DFT (r2SCAN) run on HfEu2N3 (P-3m1, trigonal), (10-12) face (remark: on (10−12), N next to Hf, H to Eu, Hf and N, at a higher saddle than the lowest, with the bond at 1.25 Å) finished: DFT-r2SCAN transition-state energy for bond cleavage in NH3 = -0.29 eV